Computed values

At the PBEsol on HSE06 geometries level, a substitutional Ti impurity at the Hf site paired with a substitutional Ba impurity at the Hf site in baddeleyite-type hafnium dioxide (charge -1, spin 1/2, about C1 symmetry, nucleus: O with 1 Ti at 1.85 Å, 1 O at 2.04 Å, 1 Hf at 2.12 Å and 1 Ba at 2.51 Å, 2.04 Å from the atom with the most spin) (remark: this charge is never the stable one) shows an a_iso(¹⁷O) of -53.1 MHz, a uniaxial hyperfine constant b of the oxygen-17 nucleus (A∥ = a + 2b) of -54.7 MHz, a ¹⁷O NQCC of -4.66 MHz and a site spin magnetisation (Voronoi-cell integration) of 0.346 electrons.